DFT results

When carbon substituting for oxygen near the interface of amorphous SiO2 on amorphous InGaZnO4 (a-InGaZnO4 side of interface 2, d = 2.2 Å) is calculated with TASK (remark: one site in one model; the glass itself may hold the carrier; includes a wider rearrangement of the stack; an unsure charge correction; the same calculation in HSE06 missed its lab check), the (+6/+2) charge transition level above the VBM of amorphous InGaZnO4 is 2.37 eV.
When C on O's site near the interface of amorphous Al2O3 on amorphous InGaZnO4 (0.1 Å into the amorphous InGaZnO4 from interface 2) is calculated with hybrid DFT (HSE06) (remark: one site in one model; one charge is only metastable; this method missed its lab check), the (0/-1) charge transition level above the VBM of amorphous InGaZnO4 is 3.80 eV.